| crystal | symmetry | case | functional | remark | calculated band gap [eV] | expt. |
|---|---|---|---|---|---|---|
| cubic perovskite SrNbO₃ | - | at p = 15 GPa | hybrid DFT (HSE06) | - | 0.00 | - |
| Cs2SiS3 | C2/m | +1% uniaxial strain along [100] | r2SCAN+rVV10 | - | 3.36 | - |
| CoPtAgAl₃ | I4/mmm | - | hybrid DFT (HSE06) | - | 0.00 | - |
| germanium disulfide | P4₂/nmc | - | PBEsol+D3(BJ) | doubtful: it relaxed to a cell whose proportions differ from the given one's by over 8% | 0.97 | GeS2 (amorphous): optical gap 3.2 eV (298 K, approximate) |